Simulation summary

crystal	symmetry	method	result
HfNbTe4	P-3m1	r2SCAN+rVV10	imaginary part of the dielectric constant due to interband transitions at 0.5 eV 11; imaginary part of the dielectric constant due to interband transitions at 0.75 eV 17; imaginary part of the dielectric constant due to interband transitions at 1 eV 19; imaginary part of the dielectric constant due to interband transitions at 1.25 eV 25; imaginary part of the dielectric constant due to interband transitions at 1.5 eV 18; imaginary part of the dielectric constant due to interband transitions at 2 eV 6.7
AgPtLa2	P4/mmm	r²SCAN	imaginary part of the dielectric constant due to interband transitions at 3 eV 8.0; imaginary part of the dielectric constant due to interband transitions at 5 eV 9.8
SrPdAsO6	P312	r²SCAN	imaginary part of the dielectric constant due to interband transitions at 3 eV 4.2; imaginary part of the dielectric constant due to interband transitions at 5 eV 3.0
AuSc2YO	P4/mmm	r²SCAN	imaginary part of the dielectric constant due to interband transitions at 0.5 eV 32; imaginary part of the dielectric constant due to interband transitions at 0.75 eV 26; imaginary part of the dielectric constant due to interband transitions at 1 eV 20; imaginary part of the dielectric constant due to interband transitions at 1.25 eV 18; imaginary part of the dielectric constant due to interband transitions at 1.5 eV 21; imaginary part of the dielectric constant due to interband transitions at 2 eV 18